Simulation summary

TiTaCu2 [Pmmm], on the lattice of TiTaAl2 by DFT-PBE → density of states within about 0.2 eV of the Fermi level 1.153 states/eV per atom, mean Fermi velocity 3.530 10⁵ m/s
W3Ru [Pm-3m], on the lattice of W3Ni by DFT-PBEsol → density of states within about 0.2 eV of the Fermi level 0.904 states/eV per atom, mean Fermi velocity 6.325 10⁵ m/s, Drude plasma energy (mean over directions) 8.875 eV, resistivity times mean free path, ρλ (mean over directions) 4.619 10⁻¹⁶ Ω m²